Computed values

At the r2SCAN meta-GGA level, yavapaiite-type BaSnP$_2$O$_8$ shows a r2SCAN gap without the coupling of 4.80 eV. When BaSnP2O8 (C2/m) is measured, the optical gap is 3.65 eV (UV absorption edge, UV-Vis absorption).
According to r2SCAN meta-GGA, Sr(SeH)I (P63mc) has a r2SCAN gap without the coupling of 3.80 eV.
According to r2SCAN meta-GGA, InNbCl6 (C2/m) has a r2SCAN gap without the coupling of 1.87 eV.
At the r2SCAN meta-GGA level, TaTl3Po4 (I-43m) shows a r2SCAN gap without the coupling of 1.37 eV.
At the r2SCAN meta-GGA level, C$_{12}$H$_{10}$B$_2$N$_2$O$_2$ (P2$_1$/c) shows a r2SCAN gap without the coupling of 3.38 eV.
According to r2SCAN meta-GGA, Ba$_3$Ge$_2$As$_4$ (C2/c) has a r2SCAN gap without the coupling of 0.11 eV.
According to r2SCAN meta-GGA, Tl$_2$RbSeF (P2$_1$/m) has a r2SCAN gap without the coupling of 1.23 eV.
At the r2SCAN meta-GGA level, hexagonal La$_2$O$_2$S shows a r2SCAN gap without the coupling of 3.38 eV.
At the r2SCAN meta-GGA level, Ba$_2$S$_3$ (I4$_1$md) shows a r2SCAN gap without the coupling of 1.84 eV.
At the r2SCAN meta-GGA level, Ba$_2$PF (P3m1) shows a r2SCAN gap without the coupling of 1.39 eV.
According to r2SCAN meta-GGA, TiGaF$_5$ (C2/c) has a r2SCAN gap without the coupling of 1.87 eV.
According to r2SCAN meta-GGA, AuAg$_2$CsS$_2$ (C2/m) has a r2SCAN gap without the coupling of 2.01 eV.
At the r2SCAN meta-GGA level, Fr2NaAs (P63/mmc) shows a r2SCAN gap without the coupling of 0.21 eV.
At the r2SCAN meta-GGA level, ordered ZrI$_{1.5}$Cl$_{1.5}$ (P$\bar{6}$2m) shows a r2SCAN gap without the coupling of 0.35 eV.
At the r2SCAN meta-GGA level, CsSbS$_2$O$_8$ (P2$_1$2$_1$2$_1$) shows a r2SCAN gap without the coupling of 4.75 eV.
According to r2SCAN meta-GGA, Bi$_2$Mg$_2$Ra (P$\bar{3}$m1) has a r2SCAN gap without the coupling of 0.87 eV.